Computed values

MoH(CO)(ads) → Mo(CO)(ads) + H(ads) on the Mo(110) surface / harmonic transition-state theory on RPBE//rev-vdW-DF2 / log10(k_f/s⁻¹) at 200 °C 8.9 / log10(k_f/s⁻¹) at 300 °C 9.7 / log10(k_f/s⁻¹) at 400 °C 10.3 / log10 k_b (s⁻¹ per site, unit coverages) at 300 °C 11.4
carbon-doped oxide (SiCOH) with one CH3 for every three Si (amorphous Si30C10O55H30 model), one Kr atom, bottleneck of one cell, d(center–nearest atom) = 1.23 Å in the unperturbed host, guest–host d_min = 2.73 Å for Kr···H / transition-state theory on r²SCAN+rVV10 (remark: not checked against measurements; the glass is a bond-switching model; uncertain by an order of magnitude or more; a real film may be far more permeable) / log₁₀ gas permeability in mol·m/(m²·s·Pa), that cell, dilute limit, 25 °C -27.0 / log₁₀ gas permeability in mol·m/(m²·s·Pa), that cell, dilute limit, 200 °C -22.2 / log₁₀ gas permeability in mol·m/(m²·s·Pa), that cell, dilute limit, 400 °C -19.7
low-density amorphous structure of InGaZnO4 at 4.75 grams per cubic centimetre, Zn atom (neighbours O at 1.85, 1.88, 1.92 and 2.47 Å; nearest metal Ga at 2.94 Å; 3.18 Å from the defect) at interstitial H (charge +1; as a hydroxyl; nearest metals Ga at 2.4 Å, In at 2.7 Å, Zn at 2.9 Å, In at 2.9 Å and Zn at 3.2 Å) / r2SCAN (remark: not checked against measurements; a learned potential made the glass; without the cell's charged background, about 0.2 eV higher per unit of positive charge; with the core hole its sign may differ) / Zn 1s BE shift (initial state only) vs. mean Zn BE of the defect-free film 0.60 eV / Zn 1s binding energy shift in the initial-state approximation, relative to the same atom without the defect 0.89 eV
clean α-Al2O3(0001) surface, ordered monolayer of the thiol C12H10S (R-SH → RS* + H*, R = biphenyl-4-yl, H* on a surface anion), 5.11 molecules/nm², 2 per cell / rev-vdW-DF2 (remark: this kind of calculation missed its lab check; such changes were mostly too negative) / vacuum level shift ΔE_vac on coating, excluding band bending 0.56 eV
substitutional N at the O site in a-InGaZnO with In:Ga:Zn = 2:1:1, at an O site with original Zn–O bonds of 1.99 and 2.02 Å and In–O bonds of 2.15 and 2.17 Å, E_F at the CBM, referenced to ½N2 and ½O2 / r2SCAN (remark: a learned potential made the glass; not checked against measurements, and a related check on crystals missed; one site in one model; the holes would rather be in the valence band) / ΔE_f (charge +1) 6.17 eV
bcc molybdenum (110) junction with an approximately 15 Å thick melt-quenched TaN film at the interface, lowest-E of 3 small models, layers in order from the bottom up, parallel close-packed rows / r2SCAN (remark: a learned potential made the glass) / net Bader charge per unit area of the lower Mo 3.3 e/nm² / σ_Bader(TaN) -5.5 e/nm² / net Bader charge of the upper Mo normalised to interface area 2.1 e/nm²
amorphous In-Ga-Zn oxide (In:Ga:Zn = 5:1:6), O atom (bonded to 1 In and 3 Zn at 1.93 to 2.08 Å), defect-free, quenched sample 2 / r²SCAN with semicore states (remark: such values missed their lab check; a learned potential made the glass) / ¹⁷O QCC (C_Q) 2.58 MHz
amorphous In-Ga-Zn-O (In:Ga:Zn = 4:2:3), In atom (bonded to 6 O; 3.68 Å from the defect) at interstitial H (charge -1; as a hydroxyl; nearest metals Zn at 2.4 Å, In at 2.6 Å, In at 2.6 Å, In at 3.0 Å and In at 3.0 Å) / r2SCAN (remark: not checked against measurements; a learned potential made the glass; it may ionize in a larger cell; metals trap two of the electrons, and in HSE06 such forms are almost never as stable as charge +1; includes a lasting rearrangement of the glass; without the cell's charged background, about 0.2 eV higher per unit of positive charge; with the core hole its sign may differ) / In 1s BE shift (initial state only) vs. mean In BE of the defect-free film -0.28 eV / In 1s binding energy shift in the initial-state approximation, relative to the same atom without the defect -0.23 eV
clean Ir(111) surface, surface Ir atom (bonded to 9 Ir, and to O of the adsorbate; 0.1 Å above the adsorbate-free surface's top heavy atom; one of 3 alike) beside intact adsorbed O3, areal coverage of 0.98 per square nanometer / r²SCAN ΔSCF on r²SCAN+rVV10 geometries (remark: at best metastable, as a reacted form is lower) / Ir 4f7/2 binding energy (referenced to the Fermi level, calibrated to one measured line) 60.82 eV / binding energy offset of the iridium 4f7/2 photoemission peak from the substrate's own peak 0.01 eV / initial-state contribution to the substrate-referenced iridium 4f7/2 binding-energy shift -0.05 eV / Ir 4f7/2 XPS shift due to final-state effects, measured from the substrate's own peak 0.06 eV
sinoite (Si2N2O), antisite O on the N sublattice, charge -2, spin 1/2, about C1 symmetry, nucleus: N with 3 Si at 1.71 to 1.82 Å, 1.82 Å from the atom with the most spin / r²SCAN on HSE06 geometries (remark: this charge is never the stable one; in a test radical the isotropic part was over 25% off the all-electron value) / isotropic hyperfine parameter A_iso of ¹⁴N 37.3 MHz / ¹⁴N anisotropic hyperfine constant b (A∥ = a + 2b) 1.91 MHz
adlayer of iPr-dad on Ni-terminated δ-Ni2Si(100) (axes b < a < c), 1.57 nm² cell, iPr-dad: 1,4-diisopropyl-1,4-diazabutadiene / rev-vdW-DF2 / work function of the adsorbate-covered surface at 0.6 per nm² 4.02 eV / mean Bader charge per adsorbate at 0.6 per nm² -1.18 e / work function of the adsorbate-covered surface at 1.3 per nm² 3.44 eV / mean Bader charge per adsorbate at 1.3 per nm² -1.23 e / work function of the adsorbate-covered surface at 2.5 per nm² 3.42 eV / mean Bader charge per adsorbate at 2.5 per nm² -0.58 e
0.25 ML O(hcp)/Ru(0001)-(2×2), C atom (bonded to 3 C and Ru; one of 3 alike) of intact adsorbed (2,4-dimethylpentadienyl)(ethylcyclopentadienyl)ruthenium, areal coverage of 0.99 per square nanometer / r²SCAN on r²SCAN+rVV10 geometries / net Bader charge of the carbon atom in the ground state -0.09 e / final-state partial charge on C from Bader analysis, including the charge of the core hole -1.21 e / change in adsorbate Bader electron population from the ground state to the core-hole state (overestimates electron transfer) 0.73 / highest minus lowest initial-state C 1s core-level shift (CLS) among like atoms 0.15 eV
antipolar Pbca phase of Hf0.5Zr0.5O2 with 6.25% Ce substitution on the cation sublattice, polar-phase (001) in-plane lattice, ε_∥ = +2%, this phase in its lowest-energy epitaxial orientation, single quasirandom Hf15Zr15Ce2O64 supercell / r2SCAN (remark: not checked against measurements) / relative energy (polar Pca2_1 film = 0) -10.9 meV per formula unit
the Σ43 (335)[1-10] symmetric tilt grain boundary in rock-salt HfN / r2SCAN / nearest-neighbor Hf-Hf distance (shortest) 3.01 Å / minimum Hf–N separation 2.07 Å / nearest-neighbor N-N distance (shortest) 2.88 Å
gas-phase electron-impact dissociative ionization RhH + e⁻ → H⁺ + Rh + 2e⁻ / B2GP-PLYP-D3(BJ)//ωB97X-D3(BJ) (remark: not checked against measurements; a ground state's spin is unsure; an atom's spin-orbit lowering may be too small) / thermodynamic threshold energy at 0 K 16.34 eV
gas-phase EI fragmentation pathway SeO2F + e⁻ → SeO2 + F⁺ + 2e⁻ / ωB97M-V//ωB97X-D3(BJ) (remark: not checked against measurements) / thermodynamic threshold energy at 0 K 19.24 eV